Calculated properties

According to MACE-MPA-0 (machine-learned potential), VMoN2 (space group P-6m2, no. 187) (-1% biaxial strain in the (0001) plane) has a lowest Γ-point phonon frequency excluding acoustic modes (imaginary reported as negative) of 98.89 cm-1. At the GGA-PBE level, ScAlBN3 (space group P3m1, no. 156) shows a theoretical direct gap Eg,dir of 2.715 eV.